1. K2SrNi2S4 [C2/m]: DFT-r2SCAN density of states within about 0.4 eV of the Fermi level 0.401 states/eV per atom, spin polarisation near the Fermi level -22.68 %, largest spin moment on one atom 1.156 μB
2. KTlS3 [Cmc2_1, No. 36]: DFT-r2SCAN energy of formation -0.6 eV per atom
3. NbVN2 [P3m1, No. 156]: HISS+SOC calculated band gap 0.0 eV
4. FeCd3Se4 [P-42m]: DFT-HSE06 energy of formation -0.7 eV per atom
5. TlNaCu2Se2 [P-3m1, No. 164]: DFT-r2SCAN volume 22 Å³ per atom
6. ordered AlP0.5As0.5 [R3m, No. 160]: M06-HF calculated smallest direct gap 7.106 eV
7. Nb6GaBi [Pm-3, No. 200]: PBEsol+SOC calculated band gap 0.0 eV
8. AlB4N5 [Imm2, No. 44]: PET-OMat-S (machine-learned potential) energy of formation -1.1 eV per atom
9. Nb5Mo [Cmmm, No. 65], uniaxial [010] strain of -3.6%, laterally clamped: DFT-PBEsol (remark: without LO-TO splitting) top optical phonon 257 cm⁻¹
10. NiCo2Pt [P4/mmm, No. 123]: mBEEF volume 12 Å³ per atom
11. Ca2Co3Pt [R-3m, No. 166]: DFT-PBEsol lowest optical phonon at the zone centre (negative if imaginary) 112.3 cm⁻¹
12. ZrPtGa [P6_3/mmc, No. 194], ε_[11-20] = +1.5%, uniaxial: DFT-HSE06 lowest optical phonon at the zone centre (negative if imaginary) 54.97 cm⁻¹